Within PBE, a (110)-oriented tetragonal WSi2 surface (I4/mmm) (slab thickness = 6.8 Å) (remark: doubtful: it includes the strain energy of another functional's geometry) is found to have a surface energy of 2.25 J/m2. Within PBEsol, a phosphorus-on-boron substitution (site 1 of 3) in hP12-WB2 (1 out of 32) is found to have a density of states within about 0.4 eV of the Fermi level of 0.275 states/eV per atom. a (10-10)-oriented AlN surface (slab thickness = 13.5 Å) was studied in PBE+D3, where its theoretical smallest direct gap equals 2.873 eV. As measured, bulk AlN (wurtzite, P63mc) has a band gap of 6.2 eV (300 K, direct). Within PBE, the neutral copper interstitial in tetragonal NbSi2C3 (I-4m2) (simulation box of 30 atoms) is found to have a density of states within about 0.4 eV of the Fermi level of 0.342 states/eV per atom. Within PBEsol, Cs4BrCl3 (Im-3m) is found to have a volume of 34.9 Å³/atom. Within PET-OMAD-S (machine-learned potential), a molybdenum-on-hafnium substitution (site 2 of 3) in trigonal ordered Hf0.5Ti0.5N (P3m1) (1 out of 12) is found to have a substitution energy of 3.06 eV. Within MACE-MPA-0 (machine-learned potential), an oxygen-on-nitrogen substitution in w-BN (1 out of 18) is found to have a substitution energy of -0.56 eV. Within PBEsol, a (111) film of LiZn (about 14 Å thick, with Cd for the outermost Zn) is found to have a mean distance to the nearest neighbour of 2.606 Å, a height between the outermost atoms of 13.43 Å and a distance from a replaced site to the nearest atom of the rest of the film of 2.688 Å.